Calculated properties

2H-WSe2 | r2SCAN meta-GGA | net spin moment 0.00 μB per atom
FeGa4As4Se (space group Cm) | r²SCAN+rVV10 | net spin moment 0.00 μB per atom
CsBi(SO4)2 (space group No. 148) | r²SCAN+rVV10 | net spin moment 0.00 μB per atom
Ni3Al7 (space group No. 229) | r2SCAN meta-GGA | net spin moment 0.00 μB per atom
KTiNi5Te2 (space group P4/mmm) | r²SCAN+rVV10 | net spin moment 0.00 μB per atom
Na2BeH4 (space group No. 11) | r2SCAN meta-GGA | net spin moment 0.00 μB per atom
Na3Au3As2 (space group No. 166) | r2SCAN meta-GGA | net spin moment 0.00 μB per atom
HfTiSeS5 (space group No. 6) | r²SCAN+rVV10 | net spin moment 0.00 μB per atom
LiHg5 (space group No. 189) | r2SCAN meta-GGA | net spin moment 0.00 μB per atom
TlHf2Se6 (space group No. 71) | r²SCAN+rVV10 | net spin moment 0.00 μB per atom
Li2MgIn2 (space group R-3m) | r2SCAN meta-GGA | net spin moment 0.00 μB per atom
BaAuH (space group No. 63) | r2SCAN meta-GGA | net spin moment 0.00 μB per atom
RbCaRhH6 (space group No. 216) | r2SCAN meta-GGA | net spin moment 0.00 μB per atom
CaGe2O5 (space group No. 2) | r2SCAN meta-GGA | net spin moment 0.00 μB per atom
Sr2CaTeO6 (space group No. 14) | r2SCAN meta-GGA | net spin moment 0.00 μB per atom
AlWO4 (space group No. 12) | r²SCAN+U | net spin moment 0.00 μB per atom
Zn(CN)(NH2) (space group No. 26) | r²SCAN+rVV10 | net spin moment 0.00 μB per atom
RbZnVO4 (space group No. 159) | r2SCAN meta-GGA | net spin moment 0.00 μB per atom
LaPd2In (space group No. 194) | r2SCAN meta-GGA | net spin moment 0.00 μB per atom
ErCd2In (space group No. 63) | r2SCAN meta-GGA (remark: 4f moments left out) | net spin moment 0.00 μB per atom
Ra2SrCa (space group No. 216) | GGA-PBEsol | net spin moment 0.00 μB per atom
LaSb2 (space group Cmce) | r²SCAN+rVV10 | net spin moment 0.00 μB per atom
TaVOs (space group No. 156) | r2SCAN meta-GGA | net spin moment 0.00 μB per atom
NbPt3 (space group No. 59) | GGA-PBE | net spin moment 0.00 μB per atom
K4NaBi2 (space group No. 166) | r²SCAN+rVV10 | net spin moment 0.00 μB per atom
Na4In2PbSn (space group No. 47) | r²SCAN+rVV10 | net spin moment 0.00 μB per atom
KSb (space group P21/c) | r²SCAN+rVV10 | net spin moment 0.00 μB per atom
YNi3Be2 (space group No. 65) | r²SCAN+rVV10 | net spin moment 0.00 μB per atom
LaAcIn (space group No. 194) | r2SCAN meta-GGA | net spin moment 0.00 μB per atom
vacancy-ordered double perovskite Tl2ZrCl6 (space group Fm-3m) | r2SCAN meta-GGA | net spin moment 0.00 μB per atom
KTaSiO5 (space group No. 76) | r2SCAN meta-GGA | net spin moment 0.00 μB per atom
Li2HgSiO4 (space group No. 62) | r2SCAN meta-GGA | net spin moment 0.00 μB per atom